DFT results

When Mg₂Hg₅S₅Se₂ (space group Cm, No. 8) is calculated with hybrid DFT (HSE06), the energy at which optical absorption first reaches 10 per micrometre is 2.275 eV, the optical reflectance for 589 nm light is 22.21 %, the RI at 589 nm is 2.713, the extinction coefficient κ (λ = 589 nm) is 0.405, the RI at 193 nm is 2.289 and the extinction coefficient κ (λ = 193 nm) is 1.069.

When HfZr₃Pb₂As₂ (space group P3̄m1, No. 164) (P3̄m1 site ordering, fraction of unlike pairs = 17%) is calculated with PET-OMat-S (machine-learned potential), the shear sound speed (polycrystalline) is 1.801 km/s and the θ_D from elastic constants is 212.2 K.

We ran hybrid DFT (HSE06) on PbMgSn2S4 (space group Cmmm) and found that its computed electronic band gap is 0.0 eV.

When Y₂Cu₂S₅ (space group P4₂/m, No. 84) is calculated with PET-OMat-S (machine-learned potential), the average volume per atom is 20 Å^3/atom.

We ran HSEsol on V₁₀NbW (space group C2/m, No. 12) (C2/m atomic arrangement) and found that its electronic DOS in a window of about ±0.4 eV centered on the Fermi energy is 1.153 states/eV per atom.

When BiSb₅Te₉ (space group P3m1, No. 156) is calculated with rVV10, the polycrystalline shear modulus in the Voigt-Reuss-Hill approximation is 20.51 GPa, the Young's modulus (Voigt–Reuss–Hill average) is 51.48 GPa, the second-order elastic constant C11 is 70.28 GPa, the second-order elastic constant C12 is 19.41 GPa, the second-order elastic constant C13 is 24.50 GPa and the second-order elastic constant C33 is 43.73 GPa.

We ran BLYP+D3 on LiC₂O₂ (space group C2/m, No. 12) and found that its average volume per atom is 11 Å^3/atom.

When Fe₃GaIn₂ (space group P4/mmm, No. 123) is calculated with DFT (r2SCAN) (remark: doubtful: it relaxed to a cell whose proportions differ from the given one's by over 8%), the electronic DOS in a window of about ±0.2 eV centered on the Fermi energy is 0.596 states/eV per atom, the spin polarization around the Fermi energy is -62.16 %, the highest spin moment of any atom is 2.629 μ_B and the orbital moment m_orb of the most strongly magnetic element is 0.069 μ_B.

We ran DFT (r2SCAN) on Ge₂ZrTiO₆ (space group Pm, No. 6) and found that its direction-averaged hole mass m_h (harmonic mean) is 1.521 m0.

We ran PET-OMat-S (machine-learned potential) on Fe₃Te₄ (space group C2/m, No. 12) (remark: not the ground state) and found that its average volume per atom is 20 Å^3/atom.

We ran DFT (r2SCAN) on Pb4Sn2Se5Te (space group P3m1) (at 2 GPa) and found that its average volume per atom is 29 Å^3/atom.

We ran r2SCAN+D3(BJ) on Hf₂S₂SeTe (space group Cm, No. 8) (pressure: 4 GPa) and found that its cell length a is 13.31 Å, its cell parameter along the b axis is 3.667 Å, its c-axis lattice parameter is 6.329 Å, its density is 7.537 g/cc, its nearest-neighbor distance averaged over all atoms is 2.580 Å and its shortest Te nearest-neighbour distance is 2.832 Å.